Calculated properties

According to MS-B86bl, Cr incorporated on the Ti sublattice in cubic TiC (doped with 12.5% chromium) has a density of electronic states g(E) within roughly 0.4 eV on either side of the Fermi level of 0.297 states/eV per atom, a spin polarization around the Fermi energy of 51.18 %, a total magnetic moment per cell of 1.808 Bohr magnetons and a max. atomic spin moment ms of 1.602 Bohr magnetons.
According to N12, the (100) surface of FeSb2O6 [P42/mnm] (7.0 Å film) (remark: doubtful) has a spin polarization around the Fermi energy of -56.71 %.
According to LDA, As incorporated on the Se sublattice (site 1 of 4) in PbCd3Se4 [Pm] (doped with 6.25% arsenic) (remark: doubtful) has a total magnetic moment per cell of 0.082 Bohr magnetons and a max. atomic spin moment ms of 0.014 Bohr magnetons.
According to r2SCAN+D3(BJ), La2H2Cl3I [P3m1] has an a of 4.084 angstrom and a lattice parameter c of 13.56 angstrom.
At the r²SCAN level, Fe4Ni [R-3m] shows a density of electronic states g(E) within roughly 0.2 eV on either side of the Fermi level of 0.842 states/eV per atom, a spin polarization around the Fermi energy of -68.64 % and a max. atomic spin moment ms of 2.938 Bohr magnetons.
According to r²SCAN, Y2Au2In [P4/mbm] has an a of 7.906 angstrom and a lattice parameter c of 3.743 angstrom.
According to rev-vdW-DF2, Pd8InGa2 [Immm] has a density of electronic states g(E) within roughly 0.4 eV on either side of the Fermi level of 0.446 states/eV per atom.
According to LDA, ScInAl (11-20) [P-6m2] (film thickness 11.6 Å) has a density of electronic states g(E) within roughly 0.2 eV on either side of the Fermi level of 0.606 states/eV per atom.
According to r²SCAN, IrAu8 (110) [I4/mmm] (film thickness 6.1 Å) has an E_vac − EF of 5.09 eV.
According to HSE, Ga incorporated on the Ge sublattice in WMoGeSi3 [Cmcm] (doped with 25% gallium) has a density of electronic states g(E) within roughly 0.4 eV on either side of the Fermi level of 0.174 states/eV per atom.
At the LDA level, Mg4ZrAg5 (110) [P4/mmm] (film thickness 6.8 Å) shows an E_vac − EF of 4.12 eV.
At the TASK level, Rb2LiIrH6 (11-20) [P-3m1] (film thickness 11.8 Å) shows an ionization potential (IP) of 3.88 eV.
According to DD-r2SCANH, ScIn3Cr2O12 [Amm2] has an optical transition energy (median) of 7.370 eV.
According to GGA-PBEsol, Cu8Si (100) [I4/mmm] (film thickness 3.8 Å) has an E_vac − EF of 4.30 eV.
At the GGA-PBEsol level, LiZrRhSn [F-43m] (remark: without LO-TO splitting) shows a highest optical phonon frequency at Γ of 392 cm^-1.
At the r2SCAN+rVV10 level, a neutral Ca vacancy (site 1 of 2) in Ca3CrN3 [Cmcm] (28-atom cell) (remark: doubtful: differences from other cells or methods may come from unequal k-meshes, smearings or other settings) shows a max. atomic spin moment ms of 0.705 Bohr magnetons.
According to HSE, Ga incorporated on the Zn sublattice (4-fold site) in CrZnSF5 [P1] (1 out of 4) has a computed widest gap in the density of states around EF of 2.226 eV, a computed energy gap between occupied and unoccupied states of 2.226 eV, a total magnetic moment per cell of 11 Bohr magnetons and a max. atomic spin moment ms of 2.572 Bohr magnetons.
At the BEEF-vdW level, Lu incorporated on the Sc sublattice (site 2 of 2) in YSc4In3N8 [P2/m] (1 out of 12) (remark: doubtful: it includes the strain energy of another functional's geometry) shows a ΔE_sub of 0.25 eV.
According to r2SCAN+SOC, GeSi6C [R3m] has a computed energy band gap of 0.00 eV.
According to r²SCAN, the (010) surface of InSb2Se [P-1] (20.9 Å film) has a computed energy band gap of 0.95 eV.
At the HSE03 level, tetragonal U3Si (101) (film thickness 9.7 Å) shows an E_vac − EF of 3.55 eV.
At the GGA-PBEsol level, Pb substituting for Ag in AgAu2InSb2 [P-4m2] (1 in 4) shows a density of electronic states g(E) within roughly 0.4 eV on either side of the Fermi level of 0.375 states/eV per atom.
According to optB86b-vdW, B5P2AsSb2 (010) [Imm2] (film thickness 6.8 Å) (remark: doubtful: it includes the strain energy of another functional's geometry) has a surface energy of 1.53 J/m².
According to r²SCAN, Zn5Pb3Si4 [P-43m] has an E_f of 0.38 eV per atom.